Simulation summary

When an isolated slab with 6 metal-atom layers built from bulk ferroelectric Pca21 ZrO2 in the (001) orientation (polar axis c, 1×2 cell, with 2 × (OH⁻ added on the positive face and H⁺ added on the negative face), doped with 1 N for O and 1 F for O per 53 Å² cell, dopants in the outermost cation layer at the polarization's positive face) is calculated with LDA on r2SCAN+rVV10 geometries (remark: not checked against measurements; includes a lasting rearrangement of the host; sensitive to the arrangement of H), the doping-induced shift of the vacuum level at the positive polar face relative to that at the negative polar face is -0.50 eV.
When an isolated slab with 6 metal-atom layers built from bulk ferroelectric Pca21 Hf0.5Zr0.5O2 in the (100) orientation (polar axis c, Hf and Zr in alternate planes, 1×2 cell, bare, doped with 1 Ta for Hf and 1 N for O per 51 Å² cell, dopants in the middle layers) is calculated with r2SCAN on r2SCAN+rVV10 geometries (remark: not checked against measurements; the doped film is only metastable; its sign can depend on which middle layer the dopants took), the change in vacuum level difference upon doping (initially higher-E_vac face minus initially lower-E_vac face) is -0.10 eV.
We ran r2SCAN on r2SCAN+rVV10 geometries on an isolated slab with 6 metal-atom layers built from bulk ferroelectric Pca21 Hf0.5Zr0.5O2 in the (001) orientation (polar axis c, Hf and Zr in alternate planes, 1×2 cell, with 2 × (OH⁻ added on the positive face and H⁺ added on the negative face), doped with 1 Ce for Hf per 53 Å² cell, dopants in the middle layers) (remark: not checked against measurements; sensitive to the arrangement of H; its sign can depend on which middle layer the dopants took) and found that its doping-induced shift of the vacuum level at the positive polar face relative to that at the negative polar face is 0.14 eV.
We ran PBEsol on r2SCAN+rVV10 geometries on a free-standing (-111) slab of monoclinic (P21/c) ZrO2 with 6 cation layers (with 2 H2O taken up on each face, doped with 1 La for Zr and 1 interstitial H per 44 Å² cell, dopants in the outermost cation layer) (remark: not checked against measurements; sensitive to the arrangement of H) and found that its change in vacuum-level offset upon doping (face nearer the dopants minus far face) is -0.63 eV.
We ran r2SCAN on r2SCAN+rVV10 geometries on a t-Hf0.5Zr0.5O2 (101) slab in vacuum (P42/nmc, 6 cation layers) (indexed on a 3.6 × 3.6 × 5.2 Å cell, Hf and Zr in alternate planes, 1×2 cell, bare, doped with 2 Y for Hf and 1 O vacancy per 90 Å² cell, dopants in the middle layers) (remark: not checked against measurements; its sign can depend on which middle layer the dopants took) and found that its change in vacuum level difference upon doping (initially higher-E_vac face minus initially lower-E_vac face) is 0.05 eV.
We ran LDA on r2SCAN+rVV10 geometries on a free-standing (001) slab of monoclinic (P21/c) Hf0.5Zr0.5O2 with 6 cation layers (Hf and Zr in alternate planes, 2×1 cell, bare, doped with 2 La for Hf and 1 O vacancy per 53 Å² cell, dopants in the middle layers) (remark: not checked against measurements; its sign can depend on which middle layer the dopants took) and found that its change in vacuum level difference upon doping (initially higher-E_vac face minus initially lower-E_vac face) is -0.21 eV.
We ran LDA on r2SCAN+rVV10 geometries on a free-standing (001) film of 6 cation layers cut from polar orthorhombic (Pca21) ZrO2 (polar axis c, 1×2 cell, with 2 × (OH⁻ added on the positive face and H⁺ added on the negative face), doped with 1 Zn for Zr and 1 O vacancy per 53 Å² cell, dopants in the outermost cation layer at the polarization's positive face) (remark: not checked against measurements; the doped film is only metastable; sensitive to the arrangement of H) and found that its doping-induced shift of the vacuum level at the positive polar face relative to that at the negative polar face is 0.64 eV.
When an isolated slab with 6 metal-atom layers built from bulk ferroelectric Pca21 Hf0.5Zr0.5O2 in the (001) orientation (polar axis c, Hf and Zr in alternate planes, 1×2 cell, with 2 × (OH⁻ added on the positive face and H⁺ added on the negative face), doped with 2 In for Hf and 1 O vacancy per 53 Å² cell, dopants in the outermost cation layer at the polarization's negative face) is calculated with r2SCAN on r2SCAN+rVV10 geometries (remark: not checked against measurements; includes a lasting rearrangement of the host; sensitive to the arrangement of H), the doping-induced shift of the vacuum level at the positive polar face relative to that at the negative polar face is -0.04 eV.
When an isolated slab with 6 metal-atom layers built from bulk ferroelectric Pca21 HfO2 in the (111) orientation (polar axis c, with 1 × (OH⁻ added on the positive face and H⁺ added on the negative face), doped with 1 La for Hf and 1 interstitial H per 45 Å² cell, dopants in the outermost cation layer at the polarization's negative face) is calculated with r2SCAN+rVV10 (remark: not checked against measurements; sensitive to the arrangement of H), the doping-induced shift of the vacuum level at the positive polar face relative to that at the negative polar face is 0.93 eV.
We ran r2SCAN on r2SCAN+rVV10 geometries on an isolated slab with 6 metal-atom layers built from bulk ferroelectric Pca21 HfO2 in the (111) orientation (polar axis c, 1×2 cell, with 2 × (OH⁻ added on the positive face and H⁺ added on the negative face), doped with 2 Al for Hf and 1 O vacancy per 90 Å² cell, dopants in the middle layers) (remark: not checked against measurements; sensitive to the arrangement of H; its sign can depend on which middle layer the dopants took) and found that its doping-induced shift of the vacuum level at the positive polar face relative to that at the negative polar face is 0.08 eV.
We ran PBEsol on r2SCAN+rVV10 geometries on a free-standing (0001) film of 7 cation layers cut from wurtzite (P63mc) ZnO (2×2 cell, with 2 × (OH⁻ added on the positive face and H⁺ added on the negative face), doped with 1 Mg for Zn per 36 Å² cell, dopants in the outermost cation layer at the polarization's negative face) (remark: not checked against measurements; sensitive to the arrangement of H) and found that its doping-induced shift of the vacuum level at the positive polar face relative to that at the negative polar face is 0.08 eV.
We ran r2SCAN on r2SCAN+rVV10 geometries on an isolated slab with 6 metal-atom layers built from bulk ferroelectric Pca21 ZrO2 in the (001) orientation (polar axis c, 1×2 cell, with 2 × (OH⁻ added on the positive face and H⁺ added on the negative face), doped with 2 Gd for Zr and 1 O vacancy per 53 Å² cell, dopants in the middle layers) (remark: not checked against measurements; the doped film is only metastable; includes a rearrangement of a face; sensitive to the arrangement of H; its sign can depend on which middle layer the dopants took) and found that its doping-induced shift of the vacuum level at the positive polar face relative to that at the negative polar face is -1.40 eV.